bare GaAs(111)A-(2×2), reaction PH2C(CH3)3(g) → PHC(CH3)3* + H* (dissociative adsorption; PHC(CH3)3 goes to the Ga atom and H to the As atom) at two bonded surface atoms (bare Ga and bare As), 1.66 nm² surface cell | transition-state theory on HSE06-D3(BJ)//r²SCAN+rVV10 (remark: r2SCAN+rVV10 missed its lab check on barriers) | log10(k/s⁻¹) from the adsorbed state at 400 °C 2.9 | log10(k/s⁻¹) from the adsorbed state at 550 °C 4.8 | log10(k/s⁻¹) from the adsorbed state at 700 °C 6.0
MgZn7Se8 (F-43m), interstitial As, an ordered alloy | r²SCAN with HSE06 band edges (remark: a lower state may be missing; the host's gap may be too narrow) | transition level ε(+/0) measured from the VBM 1.42 eV | transition level ε(+/0) measured down from the CBM 1.08 eV | transition level ε(0/−) measured from the VBM 1.74 eV | transition level ε(0/−) measured down from the CBM 0.75 eV
Si0.5Ge0.5(100)-(2×1), with one H on each dimer atom, recoil ejection of GeH from the surface, kick 50° from the outward normal at a random open azimuth to the group GeH as a whole, which has 2 Ge-Ge and 1 Ge-Si bonds to the surface and whose Ge lies 1.45 Å below the highest atom, 1.22 nm² cell at 0 K | r²SCAN molecular dynamics (remark: not checked against measurements; it passes close to another atom; a weaker kick sends it skimming sideways, and might free it in the end) | min. recoil energy required for ejection 8.80 eV | recoil-threshold to frozen-atom-removal energy ratio 1.46
reaction [TaO(OH)₄(H₂O)]⁻(aq) + C₇H₆O₃(aq) ⇌ [TaO(C₇H₄O₃)(OH)₂(H₂O)]⁻(aq) + 2 H₂O, ligand, in any protonation state: salicylate | ωB97M-V/C-PCM//B3LYP-D4 with no outer waters (remark: not checked against measurements, and ωB97M-V/SMD's mean absolute error on binding constants is 9.3 log units) | log10 equilibrium constant (25 °C) 9.3
free-standing single-layer hexagonal BN, one impact of a neutral 25 eV Ne atom, incidence normal to the surface, impact site 0.1 Å from the uppermost B atom, passing 0.10 Å from B sitting at the top and 1.38 Å from N sitting at the top, target at 0 K, depths relative to the host's topmost atom, positive down | r²SCAN molecular dynamics (remark: one trajectory, not a mean) | nearest-neighbor distance of the projectile at t = 49.7 fs 3.13 Å
fluorinated monoclinic HfO2(-111), with 18.3 F per nm², surface Hf atom (bonded to 4 F and 4 O; 2.2 Å below the adsorbate-free surface's top heavy atom) beside intact adsorbed WF6, coverage 0.76 per nm² | r²SCAN ΔSCF on r²SCAN+rVV10 geometries (remark: its lab check passed, but had no case like this; the surface is metastable, as it has a lower form; its calibration, in a metal, may not carry over; a bond of the surface opens; less sure for a transition metal in a compound) | Hf 4f7/2 binding energy (referenced to the vacuum level of the adsorbate-free surface, calibrated to one measured line) 24.84 eV
YAG garnet, Y-site Pb | DD-RSH-CAM | Pb–O nearest-neighbour bond length for charge +1 2.19 Å | magnitude of the Pb displacement from its lattice site for defect charge +1 0.00 Å | Pb–O nearest-neighbour bond length for charge -1 2.47 Å | magnitude of the Pb displacement from its lattice site for defect charge -1 0.00 Å
hydrogen abstraction from H₂O* by acac*, yielding OH* and Hacac*, on Ir(100), Hacac: acetylacetone (enol), acac: acetylacetonate | optB88-vdW//rev-vdW-DF2 (remark: not checked against measurements) | reaction energy for separately adsorbed reactants and products -0.31 eV
pre-reactive complex in the gas-phase reaction of MoF₅ with (CH₃)₂NNH₂ forming Mo(CH₃N(CH₃)NH)F₄ and HF, doublet state | PBE0-D3(BJ)//ωB97X-D3(BJ) (remark: not checked against measurements) | H − H(separated reactants) at 298 K -140.1 kJ/mol
bilayer of GaSe-type Ga2SeTe (Se-Ga-Ga-Te from the bottom) midway between AbbA BccB and AbbA CaaC stacking, sites labeled bottom to top, uppercase for anions and lowercase for cations | HSE06-D3(BJ) on r²SCAN+rVV10 geometries (remark: not checked against measurements) | electrostatic potential jump from the vacuum below to the vacuum above 666.3 mV
substitutional Cl on the O site in amorphous Ga-Zn-O (Ga:Zn = 5:1) | DD-PBE0 (remark: a learned potential made the glass; not checked against measurements; a lower hop is often missed; one hop doesn't show how mobile it is) | spread (standard deviation) across sites of the lowest one-hop diffusion barrier of Cl, charge +1 0.98 eV
niobium nitride (Fm3̄m, no. 225), fully relaxed (111)[1̄1̄2] shear deformation | r2SCAN (remark: in r2SCAN the structure is unstable, or nearly so, even before it's strained) | stored elastic energy under 1.4% shear deformation 0.9 meV/atom | stored elastic energy under 3.5% shear deformation 5.8 meV/atom | stored elastic energy under 7% shear deformation 24.9 meV/atom | stored elastic energy under 10.5% shear deformation 56.9 meV/atom | stored elastic energy under 14% shear deformation 98.9 meV/atom | stored elastic energy under 17.5% shear deformation 146.0 meV/atom
amorphous In-Ga-O with In:Ga = 2:1, In atom (bonded to 6 O; to 5 O without the defect; 3.45 Å from the defect) at interstitial H (charge -1; as a hydroxyl; nearest metals Ga at 2.4 Å, In at 2.5 Å, In at 2.7 Å, In at 2.9 Å and In at 3.0 Å) | HSE06 on r²SCAN geometries (remark: such values missed their lab check, which had only other elements; a learned potential made the glass; the structure isn't a minimum in HSE06; it may ionize in a larger cell; metals trap two of the electrons, and in HSE06 such forms are almost never as stable as charge +1) | ¹¹⁵In quadrupolar coupling constant C_Q -432 MHz
hafnium silicate (I4₁/amd, no. 141), Hf-site Au | HSE06 | Au–O nearest-neighbour bond length for charge 0 2.00 Å | magnitude of the Au displacement from its lattice site for defect charge 0 0.35 Å | Au–O nearest-neighbour bond length for charge -1 2.02 Å | magnitude of the Au displacement from its lattice site for defect charge -1 0.09 Å | Au–O nearest-neighbour bond length for charge -2 2.17 Å | magnitude of the Au displacement from its lattice site for defect charge -2 0.00 Å
amorphous InGaZnO₄ surface with 6.9 OH groups per nm², band of the O-H stretch of OH bonded to Ga (one mode per cell) at the reacting site before the step O-H* + MoO2Cl2 → O-MoO2Cl* + HCl, cell area 1.2 nm² | PBEsol (remark: such values missed their lab check in r2SCAN+rVV10; one small patch, and a learned potential made the glass) | vibrational frequency in the harmonic approximation 3717 cm⁻¹
amorphous indium gallium zinc oxide with an atomic ratio of In:Ga:Zn = 2:1:2, O atom (bonded to 2 Ga and 1 Zn; 2.91 Å from the defect) at an O vacancy with one H 3.5 Å away (charge -1; as H on metal; the missing O was bonded to 1 In, 1 Ga and 1 Zn; the metals nearest to the vacant site are Zn at 1.7 Å, In at 1.9 Å, In at 2.4 Å, Zn at 3.3 Å and In at 3.4 Å) | r2SCAN (remark: not checked against measurements; a learned potential made the glass; it may ionize in a larger cell; metals trap two of the electrons, and in HSE06 such forms are almost never as stable as charge +1; without the cell's charged background, about 0.2 eV higher per unit of positive charge; with the core hole its sign may differ) | initial-state O 1s core-level binding energy shift relative to the O average in the defect-free film 0.30 eV | defect-induced initial-state shift in the O 1s binding energy of the same atom -0.10 eV
bare tetragonal SrTiO3(001), TiO2-ended, ordered monolayer of the phosphonic acid C12H27O3P (R-PO(OH)2 → RPO3H* + H*, R = dodecyl, H* on a surface anion), molecules packed at 2.2 per nm², 2 to a cell | optB88-vdW on rev-vdW-DF2 geometries (remark: not checked against measurements) | reaction energy per molecule relative to the uncoated surface and gas-phase molecules (negative = favorable) -4.31 eV
O vacancy near the interface of Hf₀.₅Zr₀.₅O₂/SiO₂ on Si(001), 1.1 Å into the amorphous Hf0.5Zr0.5O2 from interface 2, the first interface of SiO2 with Hf0.5Zr0.5O2, at a site bonded to 1 Hf + 2 Zr, Fermi level at the VBM of Si, against O2 molecules | HISS (remark: one site in one model; not checked against measurements) | defect formation energy E_f for q = +1 5.83 eV | defect formation energy E_f for q = 0 6.96 eV
amorphous Al₂O₃ with a surface OH density of 7.2 nm⁻², surface Al atom (bonded to 5 O; 3.6 Å below the adsorbate-free surface's top heavy atom) beside intact adsorbed Ti(OiPr)4, surface coverage 0.45 nm⁻² | r²SCAN+rVV10 (remark: one small patch, and a learned potential made the glass; the surface is metastable, as it has a lower form; a bond of the surface opens) | smallest bonded Al–O distance 1.78 Å | longest Al–O bond 1.89 Å
4H-silicon carbide, vacant C site next to Si-site Al, 4H polytype, charge -2, Cs symmetry, local vibrational mode: the highest of 3, mostly of atoms other than the defect's Al, in a phonon gap | HSE06 at r²SCAN's lattice (remark: its lab check passed, but had no case like this) | vibrational frequency in the harmonic approximation 700 cm⁻¹
amorphous In₂O₃ (a-In₂O₃), O atom (bonded to 3 In; 3.61 Å from the defect) at two interstitial H from a split H2 (charge 0; as one H on metal and a hydroxyl; the metals nearest to either H are In at 1.9 Å, In at 2.1 Å, In at 2.6 Å, In at 2.6 Å and In at 3.1 Å) | LAK on r²SCAN geometries (remark: such values missed their lab check; a learned potential made the glass; includes a lasting rearrangement of the glass) | ¹⁷O quadrupole coupling C_Q (eQV_zz/h) 2.43 MHz
AlN in the flat-layer P6_3/mmc-type hexagonal structure (planarity imposed), with Ca on 16.7% and Zr on 16.7% of cation sites, Al₃₂Ca₈Zr₈N₄₈ SQS supercell, one configuration, coherent with wurtzite (0001) at -1% biaxial strain | r²SCAN+rVV10 (remark: the same calculation in HSE06 missed its lab check) | calculated band-gap energy (counting any defect levels) 1.53 eV
TaC (Fm-3m), interstitial He, most stable site, He next to 4 C and 4 Ta | r2SCAN (remark: rough, from a coarse k-mesh) | defect relaxation volume 5.8 Å^3
perovskite BaZrO₃ with 1 Zn and 2 Ta both substituting for Zr per 8 formula units, lowest-energy configuration found, zero stress, SG P4/m, pseudocubic a ≤ b ≤ c, single-domain, 0 K, strain held fixed | LDA (remark: not checked against measurements) | differential permittivity along c averaged over fields from −1 to +1 MV/cm 56.2 | induced polarization ΔP_c (E ∥ c, 1 MV/cm) 4.89 μC/cm2 | dielectric energy density at an applied field of 1 MV/cm in the c direction 2.40 J/cm³
tellurobismuthite (bismuth telluride), interstitial Au atom, atoms exchanged with reservoirs of the pure elements | HSE06 (remark: a lower state may be missing; not checked against measurements) | formation energy with the Fermi level at midgap 0.68 eV | preferred defect charge q with the electron chemical potential at mid-gap 1 e | defect formation energy of the +3 charge state for E_F at the valence band edge 0.23 eV | defect formation energy of the +1 charge state for E_F at the valence band edge 0.24 eV | defect formation energy of the -1 charge state for E_F at the valence band edge 1.88 eV
gaseous WF6(thf), name: hexafluoro(tetrahydrofuran)tungsten | G0W0@ωB97X-D3(BJ)//ωB97X-D3(BJ) (remark: not checked against measurements) | ionisation energy of occupied level 1, counted from the highest, degenerate levels grouped 11.5 eV | ionisation energy of occupied level 2, counted from the highest, degenerate levels grouped 13.2 eV | ionisation energy of occupied level 3, counted from the highest, degenerate levels grouped 13.3 eV | ionisation energy of occupied level 4, counted from the highest, degenerate levels grouped 13.5 eV | ionisation energy of occupied level 5, counted from the highest, degenerate levels grouped 13.7 eV | ionisation energy of occupied level 6, counted from the highest, degenerate levels grouped 13.8 eV
amorphous indium gallium zinc oxide with an atomic ratio of In:Ga:Zn = 1:3:2, O atom (bonded to 2 In and 2 Ga; 2.42 Å from the defect) at an O vacancy (charge +2; the missing O was bonded to 1 In, 2 Ga and 1 Zn; nearest metals In at 2.1 Å, Zn at 2.3 Å, Ga at 2.4 Å, Ga at 2.4 Å and In at 2.8 Å) | r2SCAN (remark: such values missed their lab check; a learned potential made the glass) | ¹⁷O quadrupole coupling C_Q (eQV_zz/h) -2.79 MHz | asymmetry parameter of the nuclear quadrupole interaction 0.75
α-cristobalite SiO2(101) with 4.9 single silanols per nm², C atom (in C12H14O3Y; bonded to 3 C and Y; C-C 1.41 to 1.49 Å, C-Y 2.71 Å) of the adsorbed product of the step O-Y(MeCp)2* + O3 → O-Y(MeCp)(MeCpO3)* (earlier: Y(MeCp)3 binds at O-H and loses MeCp as MeCpH), coverage 0.61 per nm² | HSE06 ΔSCF on r²SCAN+rVV10 geometries (remark: its lab check passed, but had no case like this; the product may have lower forms) | C 1s binding energy (referenced to the vacuum level of the adsorbate-free surface, calibrated to one measured line) 290.60 eV
amorphous In-Zn-O with In:Zn = 1:5, H atom (neighbours Zn at 1.61 Å (which has 3 O), Zn at 1.68 Å (3 O), Zn at 2.13 Å (5 O); nearest O at 2.50 and 2.54 Å) at an O vacancy with one H 4.0 Å away (charge -1; as H on metal; the missing O was bonded to 4 Zn; the metals nearest to the vacant site are In at 1.9 Å, Zn at 2.0 Å, Zn at 2.0 Å, Zn at 2.0 Å and In at 3.2 Å) | HSE06 on r²SCAN geometries (remark: such values missed their lab check, which had only other elements; a learned potential made the glass; it may ionize in a larger cell; metals trap two of the electrons, and in HSE06 such forms are almost never as stable as charge +1) | ²H C_Q 0.091 MHz | asymmetry parameter of the nuclear quadrupole interaction 0.28
cleavage of the Hf-O bond in Hf(OH)₃-OSi(OH)₃ (a model cluster for Hf silicate) by aqueous HF, 3 additional explicit H₂O, etchant at 1 mol L⁻¹, path starting with binding of the new group at the metal center | LC-ωPBE-D3(BJ)/SMD//B3LYP-D4 (remark: this method missed its lab check; the change with temperature is unreliable; the metal has fewer neighbors than in many solids, so may react far more easily than its film; the metal may hold too few waters; ωB97M-V's barriers on metals are below measured ones; forms with a further bridge, which can be much lower, were left out) | log₁₀(k_TST/s⁻¹) per bond (80 °C, [etchant] = 1 M) 4.2
non-crystalline Na₂Si₂O₅, one N2 molecule | transition-state theory on r²SCAN on r²SCAN+rVV10 geometries (remark: not checked against measurements; a learned potential made the glass; uncertain by an order of magnitude or more; a real film may be far more permeable; in some cells a lower path may be missing, or what the saddle joins is unconfirmed, or the barrier is only a lower bound for its path, or one of the path's saddles is unconfirmed, so the barrier may be too low) | decadic logarithm of the gas permeability coefficient in mol/(m s Pa), low-concentration limit, 25 °C, median of 5 model cells -44.6 | decadic logarithm of the gas permeability coefficient in mol/(m s Pa), low-concentration limit, 200 °C, median of 5 model cells -33.7 | decadic logarithm of the gas permeability coefficient in mol/(m s Pa), low-concentration limit, 400 °C, median of 5 model cells -28.2
the reactant complex of the gas-phase protolysis CoCl2 + (CH3)2NNH2 → Co(CH3N(CH3)NH)Cl + HCl, quartet | r²SCAN-D4//ωB97X-D3(BJ) (remark: not checked against measurements) | H − H(separated reactants) at 298 K -135.3 kJ/mol